Relaxed structures from a DFT study of a W vacancy near the interface of amorphous HfO2 on monolayer WSe2

They can include metastable forms and reference structures, such as a clean host or a free molecule. Learned potentials proposed many of the starting structures, and made any amorphous part.

A periodic cell (H8Hf50O104Se32W15, charge +3, net moment 1 μB), relaxed in r2SCAN+rVV10:
209
Lattice="13.1978 0 0 0 11.4296 0 0 0 20.1295" pbc="T T T"
Se 3.807 8.839 1.346
Se 0.442 3.318 1.516
Se 7.128 3.306 1.548
Se 2.101 6.07 1.46
Se 5.455 6.069 1.478
Se 8.762 6.238 1.539
Se 12.048 6.185 1.543
Se 0.482 9.066 1.524
Se 8.791 0.483 1.559
Se 12.021 0.5 1.552
Se 3.78 3.238 1.612
Se 10.414 3.33 1.553
Se 7.121 9.125 1.556
Se 10.408 9.073 1.56
Se 2.186 0.419 1.78
Se 5.41 0.47 1.75
W 2.105 7.939 3.09
W 5.479 7.972 3.089
W 8.776 2.381 3.231
W 12.046 2.381 3.246
W 0.482 5.227 3.206
W 3.758 5.221 3.184
W 7.117 5.238 3.183
W 10.407 5.248 3.203
W 8.755 8.136 3.218
W 12.049 8.094 3.212
W 2.014 2.433 3.256
W 5.533 2.434 3.301
W 0.395 10.977 3.261
W 7.165 11.039 3.27
W 10.415 10.959 3.256
Se 3.786 9.225 4.372
Se 5.423 6.172 4.814
Se 7.028 9.067 4.844
Se 2.072 0.526 4.889
Se 3.761 3.331 4.886
Se 0.436 3.386 4.948
Se 7.183 3.402 4.906
Se 10.399 3.368 4.899
Se 2.134 6.188 4.861
Se 8.749 6.214 4.858
Se 12.042 6.201 4.892
Se 0.554 9.033 4.854
Se 10.409 9.041 4.913
Se 8.801 0.509 4.951
Se 12.022 0.503 4.966
Se 5.545 0.603 5.031
H 5.687 6.797 7.08
O 5.452 3.502 7.261
H 8.457 6.98 7.372
H 2.599 5.409 7.484
H 0.343 0.277 7.564
O 3.408 5.924 7.62
O 0.095 10.773 7.672
O 0.901 2.1 7.763
O 3.249 9.315 7.848
O 10.963 2.498 7.851
O 5.952 6.42 7.926
O 8.346 7.714 7.992
Hf 5.953 1.755 8.066
O 4.003 1.023 8.227
O 7.963 1.375 8.445
O 13.09 5.064 8.372
O 1.05 7.738 8.473
Hf 12.658 3.199 8.638
Hf 4.928 4.725 8.747
Hf 3.052 7.619 8.865
O 11.866 8.637 8.852
O 10.631 6.384 8.988
O 6 11.204 8.955
Hf 2.369 1.888 9.06
Hf 0.493 9.644 9.21
Hf 4.074 10.489 9.215
O 3.155 3.773 9.26
Hf 9.955 8.253 9.31
Hf 9.868 2.041 9.373
Hf 12.724 6.696 9.474
Hf 6.795 7.521 9.509
O 5.083 8.597 9.459
O 8.732 3.785 9.613
O 2.059 11.34 9.638
O 5.766 2.907 9.71
O 9.841 11.252 9.758
O 8.082 9.218 9.86
Hf 7.783 11.255 9.89
O 6.392 5.492 10.188
O 3.938 6.134 10.188
O 0.794 2.948 10.255
O 11.308 3.726 10.329
O 2.34 8.989 10.339
O 11.649 1.403 10.378
Hf 9.897 5.213 10.581
O 1.397 6.204 10.629
O 8.782 7.05 10.747
O 13.075 10.739 10.927
Hf 7.229 3.401 11.029
Hf 2.231 4.456 11.024
O 13.118 8.201 11.043
O 8.318 1.499 11.098
O 3.005 1.824 11.136
O 10.465 9.014 11.198
O 11.581 6.165 11.325
O 4.197 10.781 11.357
Hf 11.134 11.129 11.405
O 6.393 7.847 11.623
O 7.024 10.528 11.694
Hf 1.768 11.295 11.729
Hf 12.568 2.704 11.851
Hf 5.123 6.142 11.875
Hf 1.73 7.825 11.958
O 8.794 4.4 12.11
Hf 8.4 8.766 12.09
O 6.269 1.994 12.342
O 0.798 4.231 12.449
O 3.603 4.835 12.45
O 3.782 7.896 12.399
Hf 4.383 1.328 12.462
O 6.242 4.518 12.567
Hf 11.705 7.718 12.564
Hf 5.231 9.403 12.563
O 0.736 1.346 12.712
O 11.258 1.23 12.861
O 9.327 10.721 12.878
O 1.428 9.653 12.971
Hf 7.598 0.58 13.118
O 2.941 0.279 13.415
O 11.683 3.759 13.38
O 0.448 7.088 13.392
O 9.771 8.155 13.517
O 11.909 9.684 13.481
O 5.555 11.336 13.598
O 7.093 8.975 13.731
O 8.525 2.304 13.842
Hf 7.841 4.306 13.929
O 3.702 2.625 13.961
O 5.188 6.453 14.023
O 8.015 6.314 14.092
O 11.417 6.303 14.128
Hf 13.133 5.124 14.15
Hf 10.49 2.4 14.304
Hf 1.906 1.718 14.461
Hf 4.305 4.52 14.483
O 4.697 9.078 14.655
Hf 0.415 9.743 14.736
Hf 10.264 10.032 14.694
O 0.65 3.244 14.882
O 2.757 5.736 14.934
Hf 6.616 7.541 15.102
O 7.593 11.424 15.12
O 6.262 4.112 15.162
O 9.588 4.322 15.185
Hf 9.755 6.563 15.195
O 10.053 0.622 15.441
Hf 3.49 7.493 15.402
O 1.275 11.394 15.427
Hf 5.597 10.79 15.538
O 1.682 8.522 15.665
O 11.936 10.398 15.91
O 10.075 8.449 15.965
O 11.47 2.576 16.118
O 13.016 5.242 16.214
O 5.196 6.922 16.439
O 2.233 2.155 16.521
O 4.205 3.932 16.526
O 7.931 6.835 16.466
O 6.645 9.348 16.54
O 5.996 1.243 16.621
Hf 8.278 0.847 16.908
O 8.088 2.917 16.91
Hf 0.19 3.264 16.918
O 3.988 11.107 16.857
O 12.559 7.956 17.044
Hf 6.166 3.518 17.119
Hf 11.371 0.566 17.177
O 10.173 5.893 17.177
Hf 10.055 3.733 17.274
Hf 1.941 0.248 17.43
O 3.164 7.536 17.442
O 9.338 10.523 17.456
O 0.038 1.211 17.615
Hf 1.28 8.189 17.739
Hf 10.78 8.824 17.877
O 9.938 1.698 18.001
Hf 3.18 3.205 18.108
Hf 12.288 6.069 18.084
O 11.836 4.045 18.238
O 6.393 5.22 18.204
Hf 8.176 6.402 18.338
Hf 5.102 0.622 18.382
O 1.372 3.844 18.386
Hf 4.826 6.722 18.422
Hf 7.388 9.541 18.368
O 1.293 10.052 18.372
O 7.209 0.168 18.537
O 5.203 2.646 18.704
O 8.937 8.274 18.697
O 11.717 10.513 18.686
O 3.095 1.195 18.815
O 0.835 6.642 18.856
O 6.565 7.668 18.893
H 12.677 10.425 18.866
O 8.982 4.535 18.963
O 3.582 5.141 18.992
H 2.668 5.5 19.045
O 5.401 10.101 19.114
O 11.24 7.373 19.152
H 4.723 9.412 19.24
H 8.432 3.921 19.466
O 3.864 7.959 19.936

A periodic cell (H8Hf50O104Se32W15, charge +4), relaxed in r2SCAN+rVV10:
209
Lattice="13.1978 0 0 0 11.4296 0 0 0 20.1295" pbc="T T T"
Se 2.095 6.085 1.448
Se 3.804 8.822 1.354
Se 12.023 0.51 1.518
Se 0.432 3.342 1.485
Se 7.142 3.322 1.542
Se 5.452 6.071 1.48
Se 8.763 6.245 1.539
Se 12.044 6.205 1.547
Se 0.476 9.068 1.518
Se 8.801 0.494 1.551
Se 3.793 3.262 1.603
Se 10.426 3.334 1.561
Se 7.114 9.134 1.556
Se 10.397 9.082 1.551
Se 5.454 0.508 1.728
Se 2.333 0.365 2.149
W 2.082 7.927 3.1
W 5.484 7.962 3.095
W 8.78 2.388 3.231
W 12.078 2.37 3.25
W 0.492 5.242 3.211
W 3.744 5.234 3.189
W 7.12 5.242 3.185
W 10.409 5.256 3.205
W 8.755 8.147 3.216
W 12.035 8.115 3.214
W 5.549 2.472 3.3
W 1.983 2.607 3.258
W 0.249 10.938 3.282
W 10.427 10.97 3.255
W 7.177 11.059 3.259
Se 3.796 9.157 4.415
Se 2.207 0.463 4.58
Se 5.425 6.169 4.819
Se 7.027 9.082 4.838
Se 3.779 3.35 4.907
Se 7.195 3.415 4.915
Se 10.408 3.371 4.894
Se 2.128 6.197 4.886
Se 8.75 6.225 4.86
Se 12.037 6.217 4.891
Se 0.538 9.028 4.884
Se 10.392 9.054 4.918
Se 8.799 0.515 4.951
Se 12.003 0.512 5.014
Se 5.552 0.618 5.011
Se 0.428 3.412 4.989
H 5.651 6.844 7.098
O 5.463 3.503 7.249
H 8.464 6.958 7.394
H 2.587 5.395 7.53
H 0.362 0.276 7.57
O 3.399 5.918 7.61
O 0.134 10.761 7.629
O 0.909 2.099 7.74
O 10.973 2.487 7.842
O 3.264 9.307 7.834
O 5.941 6.434 7.92
O 8.349 7.709 7.99
Hf 5.956 1.758 8.076
O 4.002 1.023 8.206
O 7.965 1.372 8.437
O 13.093 5.063 8.354
O 1.051 7.739 8.463
Hf 12.662 3.2 8.637
Hf 4.931 4.73 8.743
O 11.868 8.644 8.841
Hf 3.055 7.618 8.864
O 10.636 6.387 8.984
O 5.998 11.21 8.959
Hf 2.374 1.889 9.053
O 3.158 3.774 9.249
Hf 0.494 9.643 9.202
Hf 4.076 10.486 9.211
Hf 9.958 8.255 9.311
Hf 9.873 2.038 9.37
Hf 12.727 6.695 9.467
Hf 6.797 7.523 9.512
O 5.084 8.6 9.464
O 8.738 3.783 9.608
O 2.062 11.341 9.627
O 5.766 2.912 9.706
O 9.845 11.249 9.754
O 8.085 9.217 9.858
Hf 7.787 11.253 9.89
O 0.797 2.942 10.246
O 6.397 5.494 10.176
O 3.944 6.129 10.18
O 11.316 3.727 10.317
O 2.341 8.989 10.327
O 11.648 1.402 10.381
Hf 9.902 5.213 10.578
O 1.403 6.2 10.617
O 8.787 7.048 10.745
O 13.079 10.739 10.915
Hf 7.237 3.399 11.027
Hf 2.234 4.452 11.022
O 13.121 8.198 11.032
O 8.323 1.498 11.092
O 3.009 1.826 11.127
O 10.469 9.012 11.198
O 11.587 6.162 11.32
O 4.192 10.782 11.352
Hf 11.138 11.125 11.405
O 6.398 7.844 11.622
O 7.026 10.527 11.692
Hf 1.773 11.296 11.722
Hf 12.57 2.701 11.851
Hf 5.126 6.139 11.871
Hf 1.732 7.823 11.95
O 8.801 4.394 12.108
Hf 8.401 8.764 12.09
O 6.273 1.992 12.337
O 0.8 4.228 12.445
O 3.606 4.832 12.446
O 3.783 7.894 12.387
Hf 4.385 1.331 12.46
O 6.252 4.519 12.558
Hf 11.71 7.713 12.56
Hf 5.229 9.403 12.556
O 0.739 1.346 12.712
O 11.262 1.224 12.864
O 9.327 10.718 12.88
O 1.434 9.653 12.962
Hf 7.597 0.577 13.12
O 2.942 0.281 13.412
O 11.687 3.754 13.385
O 0.452 7.084 13.383
O 9.777 8.152 13.518
O 11.914 9.684 13.472
O 5.553 11.335 13.594
O 7.093 8.974 13.73
O 8.528 2.301 13.843
Hf 7.841 4.303 13.926
O 3.702 2.626 13.962
O 5.186 6.45 14.016
O 8.017 6.312 14.09
O 11.422 6.301 14.13
Hf 13.139 5.122 14.153
Hf 10.492 2.394 14.304
Hf 1.908 1.717 14.462
Hf 4.298 4.524 14.483
O 4.691 9.078 14.649
Hf 0.42 9.752 14.724
Hf 10.272 10.026 14.687
O 0.657 3.245 14.891
O 2.749 5.742 14.93
Hf 6.612 7.538 15.092
O 7.581 11.427 15.125
O 6.258 4.106 15.158
O 9.587 4.32 15.191
Hf 9.757 6.563 15.193
O 10.046 0.612 15.448
Hf 3.482 7.498 15.399
O 1.28 11.395 15.432
Hf 5.589 10.791 15.535
O 1.668 8.521 15.667
O 11.942 10.397 15.905
O 10.072 8.45 15.968
O 11.471 2.57 16.122
O 13.015 5.24 16.223
O 5.188 6.912 16.429
O 2.235 2.149 16.534
O 4.195 3.935 16.53
O 7.925 6.839 16.462
O 6.628 9.346 16.54
O 5.987 1.248 16.626
Hf 8.275 0.841 16.912
O 8.085 2.913 16.92
Hf 0.186 3.263 16.924
O 3.983 11.108 16.867
Hf 6.156 3.502 17.107
O 12.543 7.949 17.061
Hf 11.373 0.561 17.174
O 10.166 5.895 17.185
Hf 10.051 3.728 17.274
Hf 1.936 0.243 17.438
O 3.161 7.543 17.445
O 9.316 10.508 17.477
O 0.036 1.207 17.624
Hf 1.27 8.185 17.738
Hf 10.762 8.815 17.886
O 9.938 1.69 18.003
Hf 3.173 3.198 18.112
Hf 12.278 6.066 18.09
O 11.829 4.042 18.246
O 6.385 5.21 18.199
Hf 8.167 6.393 18.328
Hf 5.096 0.618 18.385
O 1.363 3.827 18.409
Hf 4.824 6.708 18.403
Hf 7.381 9.536 18.36
O 1.284 10.044 18.385
O 7.197 0.163 18.542
O 5.189 2.642 18.709
O 8.924 8.261 18.713
O 11.713 10.503 18.686
O 3.079 1.18 18.85
H 12.677 10.405 18.838
O 0.83 6.639 18.865
O 6.551 7.66 18.895
O 8.976 4.53 18.97
O 3.569 5.141 18.996
H 2.654 5.502 19.028
O 5.395 10.098 19.132
O 11.233 7.368 19.176
H 4.712 9.411 19.234
H 8.401 3.908 19.433
O 3.846 7.94 19.958

A periodic cell (H8Hf50O104Se32W15, charge +3, net moment 1 μB), relaxed in r2SCAN+rVV10:
209
Lattice="13.1978 0 0 0 11.4296 0 0 0 20.1295" pbc="T T T"
Se 3.814 8.718 1.442
Se 2.07 0.297 1.529
Se 11.979 0.33 1.52
Se 0.45 3.141 1.485
Se 7.075 3.096 1.539
Se 10.359 3.162 1.526
Se 2.106 5.907 1.45
Se 5.456 5.943 1.48
Se 12.024 6.017 1.502
Se 8.717 6.098 1.529
Se 0.485 8.886 1.514
Se 10.38 8.915 1.539
Se 8.685 0.332 1.563
Se 3.825 3.099 1.559
Se 7.066 9.063 1.606
Se 4.161 0.168 3.109
W 2.1 7.745 3.119
W 5.497 7.816 3.132
W 8.722 2.211 3.231
W 12.017 2.217 3.194
W 2.086 2.252 3.195
W 0.457 5.039 3.158
W 3.768 5.056 3.167
W 7.092 5.059 3.178
W 10.379 5.089 3.167
W 12.035 7.926 3.175
W 8.733 7.993 3.211
W 0.414 10.822 3.201
W 10.37 10.807 3.224
W 5.539 2.25 3.326
W 7.171 10.915 3.376
Se 3.745 8.906 4.497
Se 2.096 5.958 4.842
Se 5.419 5.982 4.825
Se 12.028 6.023 4.846
Se 8.74 6.056 4.838
Se 0.523 8.871 4.82
Se 2.013 0.336 4.884
Se 12.012 0.34 4.897
Se 0.448 3.18 4.866
Se 3.746 3.178 4.889
Se 7.148 3.244 4.932
Se 10.389 3.209 4.86
Se 7.05 8.888 4.89
Se 10.406 8.882 4.882
Se 8.825 0.342 4.987
Se 5.63 0.425 5.161
H 5.678 6.863 7.071
O 5.452 3.545 7.275
H 8.468 7.002 7.374
H 2.597 5.479 7.467
H 0.354 0.319 7.55
O 3.408 5.986 7.619
O 0.11 10.815 7.669
O 0.905 2.143 7.773
O 10.967 2.543 7.859
O 5.941 6.486 7.918
O 3.253 9.367 7.857
O 8.359 7.737 7.992
Hf 5.955 1.825 8.131
O 4.014 1.073 8.238
O 13.1 5.107 8.38
O 7.966 1.43 8.463
O 1.058 7.782 8.479
Hf 12.666 3.242 8.64
Hf 4.92 4.791 8.744
Hf 3.057 7.672 8.871
O 11.875 8.681 8.854
O 10.644 6.423 8.995
O 6.011 11.253 8.964
Hf 2.372 1.936 9.063
Hf 0.5 9.691 9.206
Hf 4.082 10.54 9.221
O 3.156 3.825 9.256
Hf 9.965 8.291 9.307
Hf 9.884 2.089 9.387
Hf 12.735 6.739 9.479
Hf 6.801 7.568 9.505
O 5.09 8.649 9.47
O 8.737 3.833 9.621
O 2.068 11.388 9.64
O 5.753 2.97 9.745
O 8.094 9.259 9.85
O 9.854 11.299 9.761
Hf 7.8 11.294 9.892
O 6.395 5.548 10.176
O 3.941 6.179 10.189
O 0.801 2.995 10.26
O 11.308 3.76 10.334
O 2.341 9.039 10.348
O 11.666 1.442 10.382
Hf 9.908 5.258 10.587
O 1.403 6.247 10.636
O 8.79 7.091 10.75
O 13.086 10.776 10.928
Hf 7.246 3.447 11.041
Hf 2.238 4.499 11.027
O 13.122 8.24 11.049
O 8.327 1.54 11.108
O 3.015 1.875 11.137
O 10.471 9.051 11.197
O 11.594 6.2 11.331
O 4.201 10.827 11.357
Hf 11.148 11.166 11.408
O 6.406 7.889 11.621
O 7.036 10.565 11.69
Hf 1.781 11.329 11.728
Hf 12.579 2.744 11.854
Hf 5.131 6.186 11.874
Hf 1.734 7.867 11.962
O 8.81 4.437 12.12
Hf 8.408 8.804 12.09
O 6.278 2.041 12.35
O 3.614 4.877 12.45
O 3.791 7.936 12.387
Hf 4.39 1.377 12.464
O 0.808 4.275 12.454
O 6.262 4.569 12.56
Hf 11.71 7.758 12.566
Hf 5.237 9.44 12.553
O 0.745 1.384 12.708
O 11.267 1.269 12.861
O 9.337 10.759 12.872
O 1.436 9.693 12.976
Hf 7.608 0.619 13.112
O 2.952 0.321 13.415
O 11.69 3.8 13.382
O 0.452 7.138 13.403
O 9.775 8.194 13.517
O 11.91 9.726 13.476
O 5.568 11.374 13.584
O 7.094 9.011 13.735
O 8.531 2.34 13.851
Hf 7.848 4.343 13.937
O 3.703 2.671 13.959
O 5.193 6.493 14.02
O 11.422 6.343 14.13
O 8.022 6.351 14.097
Hf 13.139 5.167 14.154
Hf 10.498 2.439 14.302
Hf 1.91 1.757 14.456
Hf 4.303 4.567 14.484
O 4.698 9.112 14.645
Hf 0.414 9.774 14.735
Hf 10.263 10.071 14.694
O 0.656 3.284 14.88
O 2.758 5.785 14.939
O 7.616 0.002 15.105
Hf 6.618 7.573 15.105
O 6.263 4.162 15.157
O 9.597 4.361 15.185
Hf 9.76 6.6 15.2
O 1.274 -0.001 15.418
O 10.061 0.658 15.436
Hf 3.494 7.54 15.414
Hf 5.612 10.815 15.516
O 1.684 8.562 15.675
O 11.938 10.431 15.907
O 10.076 8.486 15.964
O 11.476 2.609 16.115
O 13.017 5.276 16.216
O 5.196 6.957 16.441
O 2.236 2.185 16.513
O 4.208 3.963 16.519
O 7.932 6.87 16.47
O 5.999 1.273 16.571
O 6.636 9.385 16.56
O 3.994 11.12 16.833
Hf 8.283 0.881 16.886
O 8.088 2.951 16.892
Hf 0.192 3.299 16.914
O 12.561 7.988 17.048
Hf 6.173 3.564 17.111
Hf 11.371 0.598 17.175
O 10.175 5.93 17.18
Hf 10.059 3.767 17.27
Hf 1.933 0.278 17.418
O 3.174 7.596 17.457
O 9.343 10.56 17.454
O 0.041 1.242 17.612
Hf 1.28 8.226 17.747
Hf 10.782 8.855 17.875
O 9.936 1.734 17.991
Hf 3.183 3.235 18.098
Hf 12.293 6.1 18.093
O 11.838 4.075 18.235
O 6.396 5.258 18.203
Hf 5.1 0.65 18.322
Hf 8.178 6.439 18.344
O 1.377 3.872 18.382
Hf 4.827 6.763 18.433
Hf 7.389 9.585 18.381
O 1.289 10.091 18.377
O 7.205 0.214 18.505
O 5.216 2.663 18.68
O 8.937 8.314 18.699
O 11.72 10.541 18.677
O 3.109 1.221 18.787
O 8.978 4.559 18.948
O 0.844 6.67 18.852
O 6.566 7.713 18.893
H 12.68 10.456 18.861
O 3.591 5.167 18.972
H 2.677 5.526 19.038
O 11.242 7.404 19.153
O 5.413 10.199 19.212
H 4.743 9.505 19.359
H 8.441 3.943 19.462
O 3.897 7.952 19.975

A periodic cell (H8Hf50O104Se32W15, charge +3, net moment 1 μB), relaxed in r2SCAN+rVV10:
209
Lattice="13.1978 0 0 0 11.4296 0 0 0 20.1295" pbc="T T T"
Se 5.546 0.446 1.402
Se 8.818 0.373 1.436
Se 7.093 3.256 1.437
Se 2.061 5.976 1.448
Se 5.428 5.984 1.444
Se 3.785 8.773 1.386
Se 0.427 3.18 1.52
Se 3.713 3.2 1.494
Se 10.384 3.232 1.525
Se 8.73 6.143 1.524
Se 12.008 6.079 1.533
Se 7.135 8.98 1.46
Se 2.023 0.306 1.638
Se 11.987 0.381 1.572
Se 0.451 8.961 1.553
Se 10.391 8.967 1.557
W 5.486 7.887 3.047
W 7.166 10.938 3.049
W 5.475 2.342 3.107
W 8.689 2.261 3.147
W 3.739 5.126 3.145
W 2.079 7.813 3.112
W 2.072 2.313 3.231
W 11.991 2.272 3.23
W 0.436 5.099 3.182
W 7.071 5.121 3.152
W 10.356 5.141 3.187
W 8.717 8.041 3.194
W 12.016 7.98 3.215
W 10.344 10.865 3.241
W 0.393 10.88 3.274
Se 4.085 0.292 3.499
Se 3.742 8.957 4.465
Se 3.781 3.243 4.848
Se 7.063 3.199 4.827
Se 2.091 6.024 4.842
Se 5.406 6.082 4.781
Se 8.689 6.107 4.838
Se 6.972 9.064 4.758
Se 8.641 0.407 4.863
Se 11.953 0.4 4.946
Se 10.308 3.239 4.855
Se 0.426 3.255 4.895
Se 12 6.068 4.876
Se 0.512 8.909 4.861
Se 10.361 8.94 4.897
Se 1.996 0.44 5.011
H 5.685 6.857 7.056
O 5.488 3.544 7.296
H 8.466 7.015 7.361
H 2.601 5.471 7.472
H 0.342 0.323 7.574
O 3.412 5.979 7.619
O 0.107 10.815 7.68
O 0.911 2.132 7.777
O 10.977 2.533 7.862
O 5.94 6.492 7.911
O 3.258 9.366 7.856
O 8.361 7.742 7.989
O 4.03 1.071 8.223
Hf 5.965 1.847 8.192
O 13.11 5.1 8.378
O 7.972 1.431 8.482
O 1.066 7.774 8.48
Hf 12.675 3.236 8.641
Hf 4.924 4.802 8.746
Hf 3.064 7.671 8.867
O 11.881 8.67 8.854
O 10.651 6.413 8.996
O 6.02 11.254 8.977
Hf 2.384 1.929 9.062
Hf 0.504 9.681 9.209
Hf 4.093 10.534 9.221
O 3.164 3.819 9.251
Hf 9.971 8.28 9.308
Hf 9.899 2.081 9.394
Hf 12.742 6.729 9.48
Hf 6.806 7.565 9.502
O 5.095 8.649 9.47
O 8.744 3.823 9.629
O 2.082 11.381 9.638
O 5.742 2.972 9.786
O 9.863 11.292 9.766
O 8.103 9.25 9.857
Hf 7.811 11.285 9.904
O 6.398 5.55 10.169
O 3.944 6.178 10.19
O 0.811 2.986 10.26
O 11.316 3.748 10.333
O 2.347 9.03 10.349
O 11.676 1.43 10.39
Hf 9.916 5.248 10.591
O 1.406 6.233 10.639
O 8.797 7.079 10.749
O 13.097 10.766 10.929
Hf 2.246 4.486 11.027
O 13.129 8.23 11.049
O 8.338 1.528 11.121
O 3.029 1.866 11.135
Hf 7.269 3.431 11.059
O 10.48 9.04 11.197
O 11.603 6.187 11.331
O 4.207 10.818 11.359
Hf 11.158 11.152 11.415
O 6.409 7.88 11.618
O 7.041 10.557 11.696
Hf 1.793 11.317 11.728
Hf 12.59 2.73 11.859
Hf 5.141 6.173 11.873
Hf 1.741 7.855 11.961
O 8.828 4.422 12.128
Hf 8.415 8.79 12.092
O 6.288 2.027 12.365
O 3.631 4.855 12.445
O 3.796 7.924 12.392
Hf 4.399 1.366 12.469
O 0.82 4.261 12.458
O 6.282 4.56 12.556
Hf 11.718 7.744 12.568
Hf 5.243 9.43 12.557
O 0.756 1.372 12.708
O 11.278 1.252 12.867
O 9.342 10.743 12.879
O 1.444 9.682 12.974
Hf 7.614 0.603 13.126
O 2.96 0.308 13.416
O 11.702 3.783 13.387
O 0.459 7.128 13.403
O 9.785 8.177 13.517
O 11.916 9.714 13.475
O 5.57 11.36 13.595
O 7.101 8.994 13.729
O 8.54 2.325 13.852
Hf 7.856 4.327 13.946
O 3.709 2.655 13.964
O 5.198 6.475 14.015
O 8.033 6.335 14.089
O 11.433 6.325 14.13
Hf 13.152 5.151 14.159
Hf 10.507 2.421 14.306
Hf 1.917 1.74 14.462
Hf 4.305 4.551 14.488
O 4.701 9.099 14.645
Hf 0.422 9.76 14.732
Hf 10.271 10.052 14.699
O 0.662 3.265 14.884
O 2.755 5.767 14.926
O 7.612 -0.001 15.119
Hf 6.627 7.555 15.1
O 6.265 4.134 15.155
O 9.605 4.342 15.189
Hf 9.77 6.581 15.198
O 10.065 0.639 15.44
Hf 3.498 7.522 15.4
O 1.278 11.413 15.419
Hf 5.61 10.8 15.528
O 1.69 8.547 15.669
O 11.945 10.409 15.911
O 10.084 8.463 15.965
O 11.482 2.588 16.12
O 13.027 5.256 16.219
O 5.2 6.928 16.428
O 2.238 2.167 16.521
O 4.207 3.944 16.522
O 7.939 6.836 16.46
O 6.657 9.348 16.521
O 6.005 1.25 16.607
O 3.99 11.116 16.835
Hf 8.287 0.857 16.905
O 8.095 2.928 16.898
Hf 0.198 3.275 16.919
O 12.569 7.965 17.045
Hf 6.17 3.523 17.108
Hf 11.378 0.575 17.179
O 10.183 5.907 17.183
Hf 10.066 3.745 17.273
Hf 1.942 0.256 17.424
O 3.178 7.567 17.438
O 9.35 10.533 17.449
O 0.044 1.22 17.614
Hf 1.289 8.204 17.742
Hf 10.792 8.831 17.878
O 9.942 1.71 18.001
Hf 3.185 3.212 18.107
Hf 12.301 6.079 18.093
O 11.844 4.055 18.239
O 6.397 5.22 18.194
Hf 8.182 6.4 18.332
Hf 5.1 0.619 18.36
O 1.377 3.846 18.392
Hf 4.827 6.731 18.416
Hf 7.397 9.536 18.35
O 1.295 10.066 18.376
O 7.21 0.163 18.523
O 5.209 2.646 18.689
O 8.947 8.272 18.685
O 11.72 10.523 18.686
O 3.104 1.195 18.803
O 0.854 6.648 18.849
O 6.574 7.664 18.869
H 12.677 10.438 18.878
O 8.987 4.532 18.953
O 3.579 5.155 18.968
H 2.665 5.514 19.028
O 5.401 10.083 19.075
O 11.26 7.387 19.157
H 4.726 9.399 19.251
H 8.431 3.914 19.444
O 3.87 7.962 19.935
